DFT results

DFT-r2SCAN gives tetragonal chromium boride Cr₆B (P4₂/nmc, #137) a formation energy of -0.10 eV atom⁻¹.